KNaH2 in P4/mmm | DFT (LDA) (remark: doubtful: it includes the strain energy of another functional's geometry) | mixing enthalpy with respect to Fm-3m NaH and Fm-3m KH: 53.86 meV per atom